| Compound | Symmetry | Case | Functional | Remark | Result |
|---|---|---|---|---|---|
| adsorbed CO on the Hf/N-terminated (100) surface of HfN | - | periodic surface cell of 1.03 square nanometres | harmonic free energies on RPBE//rev-vdW-DF2 | not checked against measurements; rough, and ignores reactions | equilibrium coverage at 200 °C and 10 Pa CO 0.0 per nm²; equilibrium coverage at 300 °C and 10 Pa CO 0.0 per nm²; equilibrium coverage at 400 °C and 10 Pa CO 0.0 per nm² |
| tantalum (Ta) | Im-3m, #229 | substitutional Cu on the Ta site at the 1/2⟨111⟩ edge dislocation, b = 1/2⟨111⟩, line direction ⟨112⟩, slip plane (110), defect spacing of 8.0 Å along the line | PBEsol | - | shortest interatomic distance to Cu at the core 2.52 Å; Loewdin partial charge of the copper atom at the dislocation core 0.70 e; lowest-energy site to core center distance 1.3 Å; excess Voronoi cell volume at its preferred segregation site in the solute-free core -3.2 % |
| Cu substituting for Co at the coincidence interface of Si-terminated CoSi2(111) with Ti(0001) | - | one solute atom per 0.86 nm², matched at 7:12 surface cells, rotated by 10.9°, Ti strained by -2.2% and -2.2% | r2SCAN | this method missed its lab check; an idealized interface, with no sites tried inside the Ti; the partner has distorted; the fracture surfaces are metastable; the host has moments that may be an artifact; the interface was relaxed in a higher electronic state; the conductor would break within itself first | Rice-Wang embrittlement energy per solute atom, signed negative for embrittlers and positive for cohesion enhancers, solute ending up on the Ti fracture surface 0.72 eV; change in work of separation per area for cleavage that leaves the solute on titanium 0.13 J/m2 |
| P + Rh system (two neutral atoms in free space) | - | stationary Rh atom bombarded by P at the stated lab energy, classical treatment, repulsive wall only, lowest state found | scalar-relativistic r2SCAN | not checked against measurements | stopping cross section due to elastic nuclear collisions at 130 eV 166 eV Å²; stopping cross section due to elastic nuclear collisions at 390 eV 317 eV Å²; stopping cross section due to elastic nuclear collisions at 1301 eV 544 eV Å²; stopping cross section due to elastic nuclear collisions at 3903 eV 788 eV Å² |
| β-Si₃N₄ (0001) surface without adsorbates | - | surface Si atom (bonded to 3 N, and to F of the adsorbate; 0.2 Å below the adsorbate-free surface's top heavy atom; one of 3 alike) beside reacted WF6 (split into F4W (on N and Si) and 2 × F (on Si)), surface concentration Γ = 0.67 nm⁻² | HSE06 ΔSCF on r2SCAN+rVV10 geometries | its lab check passed, but had no case like this; the surface is metastable, as it has a lower form; other products may be lower | Si 2p3/2 binding energy (referenced to the vacuum level of the adsorbate-free surface, calibrated to one measured line) 107.42 eV; Si 2p3/2 chemical shift referenced to the substrate's own Si 2p3/2 line 0.61 eV |
| gas-phase reaction TiCp2Cl2 + H2 → TiCpHCl2 + CpH | - | - | transition-state theory on r2SCAN-D4//PBE0-D3(BJ) | not checked against measurements | log10 k_eff (s⁻¹) per molecule at 100 Pa co-reactant pressure and 200 °C -14.0; log10 k_eff (s⁻¹) per molecule at 100 Pa co-reactant pressure and 300 °C -10.8; log10 k_eff (s⁻¹) per molecule at 100 Pa co-reactant pressure and 400 °C -8.6 |
| Ru(0001)/a-SiO₂/Ru(0001) MIM stack with an additional O areal density of 1.1 nm⁻² | - | - | LAK | one small model of the interface | areal density of electrons transferred to the electrode (Bader) -1.67 per nm² |
| indium zinc oxide (amorphous, 1 In per 1 Zn) | - | In atom (bonded to 5 O; 3.78 Å from the defect) at interstitial H (charge +1; as a hydroxyl; nearest metals Zn at 2.5 Å, Zn at 2.6 Å, Zn at 2.6 Å, Zn at 2.7 Å and Zn at 2.7 Å) | HSE06 on r2SCAN geometries | such values missed their lab check, which had only other elements; a learned potential made the glass; the structure isn't a minimum in HSE06; includes a lasting rearrangement of the glass | C_Q (e²qQ/h) of ¹¹⁵In -268 MHz |
| zinc-blende boron arsenide | - | Cᵢ center, net charge +1, 1 unpaired e⁻, 1E20 defects/cc, free-carrier scattering omitted | r2SCAN + T-matrix and Boltzmann transport | this method missed its lab check on dopants that give free carriers; leaves out scattering by the defect's spin or reorientation | mean phonon-defect scattering rate at 1.5 THz (force-constant perturbation only) 0.68 ns⁻¹; mean phonon-defect scattering rate at 2 THz (force-constant perturbation only) 2.7 ns⁻¹; mean phonon-defect scattering rate at 3 THz (force-constant perturbation only) 30 ns⁻¹; mean phonon-defect scattering rate at 4 THz (force-constant perturbation only) 88 ns⁻¹; mean phonon-defect scattering rate at 6 THz (force-constant perturbation only) 43 ns⁻¹; mean phonon-defect scattering rate at 8 THz (force-constant perturbation only) 33 ns⁻¹ |
| HZO (HfZrO₄) | Cmmm, #65 | Ti_Zr center | HSE06 | less sure for a partly filled d or f shell; a charge may not be stable; the carriers may be the host's own; the host's gap may be too narrow; this method missed its lab check | (-1/-2) double acceptor level above the valence band 5.14 eV; (-1/-2) double acceptor level below the conduction band 0.18 eV |
| gas-phase dissociation Zr(NMe2)(OH)⁺ → Zr(OH)⁺ + NMe2 | - | - | ωB97M-V//ωB97X-D3(BJ) | not checked against measurements | E_diss at 0 K 4.23 eV |
| tetragonal-phase (P4mm) PbTiO₃(001) with RuO₂-terminated SrRuO₃(001) top and bottom contacts shorted together | - | thickness 17 cation planes, terminated by PbO, in-plane biaxial strain -2%, SrRuO₃ in the cubic perovskite structure strained to match the ferroelectric, abrupt junctions, single-domain state, plane 1 at the interface that P points away from | r2SCAN+rVV10 | not checked against measurements | mean Bader charge per cation in cation plane 7 1.43 e; mean Bader charge per cation in cation plane 8 2.28 e; mean Bader charge per cation in cation plane 9 1.43 e; mean Bader charge per cation in cation plane 10 2.28 e; mean Bader charge per cation in cation plane 11 1.43 e; mean Bader charge per cation in cation plane 12 2.28 e |